At the transition-state theory on r2SCAN+rVV10 level, MoCl5 adsorbed on a full inhibitor layer of ethanol (bound by EtOH → C2H5O* + ½ H2; 4.2 per nm²) on bare Pt(111) (1.67 nm² cell, gas at 10 Pa) (remark: not checked against measurements; the reference layer relaxed to a lower form; with estimated vibrations) shows a log10 of the equilibrium fractional coverage of the molecular (non-dissociated) precursor state at 400 °C, ignoring its reactions of -3.5.
According to ωB97M(2)//PBE0-D3(BJ), the gas-phase reaction Al(nacnac)3 → Al(nacnac)2 + nacnac (nacnac: N,N'-dimethyl-2,4-pentanediiminato) (remark: not checked against measurements; the program warned about an electronic state) has a bond dissociation enthalpy at 298 K of 365.4 kJ/mol.
At the r2SCAN+rVV10 level, a top In atom (originally bonded to 3 O and 3 F) carrying 3 Me2amd (the surface has 3 F fewer; Me2amd = N,N'-dimethylacetamidinate) on fluorine-terminated bixbyite-type In<sub>2</sub>O<sub>3</sub>(111) with a F surface density of 3.4 nm⁻² (1.78 nm² supercell) (remark: a state may be metastable) shows a Bader atomic charge of In of 1.90 e, a total Bader charge of the ligands of -1.57 e, an outward relaxation of the In atom of 2.77 Å, a shortest In–surface bond length of 2.13 Å and a N<sub>b</sub>(In–surface), remaining of 1.
At the HSE06-D3(BJ)//r2SCAN+rVV10 level, the reaction O-H* + Ru(PhEt)(Et-chd) → O-Ru(PhEt)(Et-chd·H)* (Ru(PhEt)(Et-chd) = (1-ethyl-1,4-cyclohexadiene)(ethylbenzene)ruthenium) on β-Si<sub>3</sub>N<sub>4</sub>(0001) with 6.0 × 10¹⁴ cm⁻² OH and 6.0 × 10¹⁴ cm⁻² NH (surface cell area 1.50 nm²) (remark: not checked against measurements; the slab has a lower form) shows an adsorbed-product state energy with respect to the isolated reactants of -0.31 eV.
According to PBE0-D3(BJ)/SMD//B3LYP-D4 with no outer waters and a literature proton hydration energy, the ionic dissociation of C<sub>6</sub>H<sub>6</sub>O<sub>2</sub> in liquid H2O yielding C<sub>6</sub>H<sub>5</sub>O<sub>2</sub>⁻ + H⁺ (ligand, in any protonation state: catecholate) (remark: the same calculation in ωB97M-V/SMD missed its lab check; the method's mean absolute error on like measurements is 3.8 log units) has a pKa (25 °C) of 13.4.
According to DD-PBE0, missing oxygen atom in amorphous Ga-Zn oxide with an Ga-to-Zn atomic ratio of 2:1 (168-atom supercell, sample 8, E<sub>F</sub> at the CBM, referenced to ½O<sub>2</sub>) (remark: a learned potential made the glass; not checked against measurements; corrected for the glass's own relaxation) has an E<sub>form</sub>,min + E<sub>mig</sub> (long-range), charge +2 of 6.34 eV.
At the r2SCAN+rVV10 level, a C atom (in C6H15O3Si; bonded to 2 H, O and C; one of 3 alike) of reacted Si(OEt)4 (split into C6H15O3Si (on O) and C2H5O (on Si)) on dried a-SiO<sub>2</sub> slab with a free OH coverage of 1.4 nm⁻² and strained Si exposed at the surface (coverage 0.69 × 10¹⁴ cm⁻²) (remark: one small patch, and a learned potential made the glass; the surface is metastable, as it has a lower form; other products may be lower) shows a bonded C–H distance of 1.10 Å, a bonded C–O distance of 1.43 Å, a bond distance R(C–C) of 1.51 Å and a height above the topmost non-hydrogen atom of the adsorbate-free surface of 2.5 Å.
According to harmonic transition-state theory on RPBE//rev-vdW-DF2, the dissociation of adsorbed Ir(CH<sub>2</sub>CHCH<sub>2</sub>)<sub>3</sub> into adsorbed Ir(CH<sub>2</sub>CHCH<sub>2</sub>)<sub>2</sub>(CH<sub>2</sub>CCH<sub>2</sub>) and H on Ir(211) has a log10 of the forward rate coefficient in s⁻¹ at 200 °C of -1.1, a log10 of the forward rate coefficient in s⁻¹ at 300 °C of 1.3, a log10 of the forward rate coefficient in s⁻¹ at 400 °C of 3.0, a base-10 logarithm of the per-site reverse rate constant in s⁻¹ at 300 °C and unit coverages of -7.3 and a log10 of the fraction of gas-phase collisions with the surface that lead to reaction at 300 °C of 0.0.
At the PBE0-D3(BJ)//ωB97X-D3(BJ) level, the gas-phase dissociative electron attachment e⁻ + NbF4(NHMe) → NbF4 + NHMe⁻ (remark: not checked against measurements) shows a minimum energy thermochemically required for the reaction at 0 K of 2.93 eV.
According to hybrid DFT (HSE06), beryllium in an interstitial position in 4H-carborundum (space group #186) (at the global minimum of its migration energy profile) (remark: not checked against measurements) has a lowest principal value of the force dipole tensor at defect charge q = +2, Fermi level at the top of the valence band (positive when it dilates the crystal) of -1.8 eV, a second-largest principal value of the elastic dipole tensor P<sub>ij</sub> at q = +2 with the Fermi level at the valence band edge (positive sign for expansion) of 7.1 eV and a largest principal elastic dipole component, q = +2, Fermi level referenced to and set at the VBM (positive sign for lattice dilation) of 7.1 eV.
According to DD-PBE0, F_O in amorphous Ga-Zn oxide (Ga:Zn = 1:1) (on a host O site, original nearest neighbours Ga (1.83 Å), Ga (1.84 Å) and Zn (1.98 Å)) (remark: a learned potential made the glass; not checked against measurements; one site in one model) has a transition level ε(+1/−1) measured down from the CBM of 0.41 eV.
According to PBE0-D3(BJ)/SMD//B3LYP-D4 with no outer waters, the aqueous conversion of [Ba(NH3)(H2O)8]²⁺ (capped square antiprismatic, singlet) to [Ba(NH3)(H2O)6]²⁺ (capped trigonal prismatic, singlet) (balanced by liquid water) (remark: not checked against measurements) has a standard-state Gibbs free energy change (25 °C) of -15.5 kJ/mol.